DFT results

When a neutral Ge vacancy (site 5 of 5) in Sn4Ge5Si7 [P3m1] (48-atom cell) is calculated with PBEsol (remark: doubtful), the net spin moment of the cell is 0.444 μB and the largest spin moment on one atom is 0.081 μB. We ran N12 on a vanadium dopant on a Mg site (6-fold site) in ordered inverse spinel magnesium orthotitanate (1 in every 8 substituted) and found that its net spin moment of the cell is 3 μB and its largest spin moment on one atom is 1.984 μB. We ran LDA on the B_{C} defect in spinel Rb2HgC4N4 (1 in every 16 substituted) and found that its net spin moment of the cell is 1.002 μB and its largest spin moment on one atom is 0.271 μB. We ran optPBE-vdW on the Cr_{Al} defect in 413 MAX phase Ti4AlN3 (12.5% Cr-doped) (remark: doubtful: the cell isn't fully relaxed) and found that its net spin moment of the cell is 3.118 μB and its largest spin moment on one atom is 2.829 μB. We ran r2SCAN on Na substituting for Ge (site 2 of 2) in Ge3N4 [P31c] (1 in 12) and found that its net spin moment of the cell is 3 μB and its largest spin moment on one atom is 0.616 μB. We ran r2SCAN on the Sc_{Ti} defect (site 2 of 2) in La4Ti3O12 [R-3] (1 in every 6 substituted) and found that its net spin moment of the cell is 0.998 μB and its largest spin moment on one atom is 0.238 μB. We ran r2SCAN on the Cu_{Zn} defect in CsAuZnTe2 [C2/m] (1 in every 6 substituted) and found that its net spin moment of the cell is 1 μB and its largest spin moment on one atom is 0.201 μB. When the Rh_{Sn} defect in strontium orthostannate [Cmce] (1 in every 4 substituted) is calculated with r²SCAN+rVV10, the net spin moment of the cell is 1 μB and the largest spin moment on one atom is 0.582 μB. When Cd6Hg2PS7 [Amm2] (close dopant pair) is calculated with r2SCAN (remark: doubtful: the moment doesn't fit the electron count, so bands are partly filled on this k-mesh), the net spin moment of the cell is 0.815 μB and the largest spin moment on one atom is 0.179 μB. When the Bi_{Mn}⁰ defect in MnBiS2Cl [Pnma] (supercell of 40 atoms) is calculated with PBEsol (remark: not the ground state), the net spin moment of the cell is 34 μB and the largest spin moment on one atom is 4.266 μB. We ran PBEsol on the Zn_{Sn} defect in cubic tin dioxide [Pa-3] (1 in every 16 substituted) and found that its net spin moment of the cell is 2 μB and its largest spin moment on one atom is 0.163 μB. When the La_{Ba} defect in BaCoSO [P21/m] (1 in every 8 substituted) is calculated with BEEF-vdW, the net spin moment of the cell is 1.002 μB and the largest spin moment on one atom is 2.162 μB. We ran LDA on the Pt_{Fe} defect in rhombohedral bismuth ferrite [R3c] (1 in every 8 substituted) and found that its net spin moment of the cell is 4.003 μB and its largest spin moment on one atom is 3.508 μB. When the Va_{O}⁰ defect (site 2 of 2) in Ca2VO3 [Immm] (supercell of 36 atoms) is calculated with PBEsol, the net spin moment of the cell is 0.000 μB and the largest spin moment on one atom is 2.127 μB. We ran PBEsol on Na substituting for Mg (site 2 of 2) in Mg3CdO4 [Pmn21] (1 in 12) and found that its net spin moment of the cell is 1 μB and its largest spin moment on one atom is 0.140 μB. When the Bi_{Ge} defect (5-fold site) in Fe2Ge3 [P-4c2] (1 in every 24 substituted) is calculated with r2SCAN (remark: doubtful), the net spin moment of the cell is 0.150 μB and the largest spin moment on one atom is 2.021 μB.